Simulation summary

According to a learned potential, Ge–As–Te–Se glass (18 at.% Ge, 13 at.% As, 56.6 at.% Te and 12.4 at.% Se) has a density of 5.098 g/cm³, a number density of 29.29 atoms/nm³ and a mean coordination of 2.587.

At the r2SCAN+rVV10 level, amorphous Ta47Lu27Hf26 oxide (remark: a learned potential made the glass) shows a density of 8.614 g/cm³, a Young's modulus of 111 GPa, a mean coordination of the cations of 6.07, a mean bond length of 2.090 Å and a formation energy of -3.40 eV/atom.

According to r2SCAN+rVV10, amorphous Al21Te79 oxide (remark: a learned potential made the glass) has a density of 5.124 g/cm³, a Young's modulus of 49.3 GPa, a mean coordination of the cations of 4.06, a mean bond length of 1.912 Å and a formation energy of -1.48 eV/atom.

At the r2SCAN+rVV10 level, Hf0.38Al0.37La0.25Ox glass (remark: a learned potential made the glass) shows a density of 6.590 g/cm³, a Young's modulus of 117 GPa, a mean coordination of the cations of 5.87, a mean bond length of 2.147 Å and a formation energy of -3.57 eV/atom.

At the r2SCAN level, amorphous Fe60B22Hf18 (remark: a learned potential made the glass) shows a density of 9.407 g/cm³, a mean coordination of 11.9, a mean bond length of 2.560 Å and a formation energy of -0.0698 eV/atom.

At the r2SCAN+rVV10 level, Ge–Te–Se glass (5 at.% Ge, 45 at.% Te and 50 at.% Se) (remark: a learned potential made the glass) shows a density of 5.017 g/cm³, a Young's modulus of 16.1 GPa, a mean coordination of 2.15, a mean bond length of 2.572 Å and a formation energy of 0.0583 eV/atom.

According to r2SCAN+rVV10, Ge–Te–Se glass (32 at.% Ge, 60 at.% Te and 8 at.% Se) (remark: a learned potential made the glass) has a density of 5.312 g/cm³, a Young's modulus of 22.5 GPa, a mean coordination of 2.70, a mean bond length of 2.642 Å and a formation energy of 0.0288 eV/atom.

At the r2SCAN+rVV10 level, Si-Al-O-N glass (cation ratio Si:Al = 85:15, N/(N+O) = 0.52) (remark: a learned potential made the glass) shows a density of 2.861 g/cm³, a Young's modulus of 178 GPa, a mean coordination of the cations of 4.03, a mean bond length of 1.718 Å and a formation energy of -1.91 eV/atom.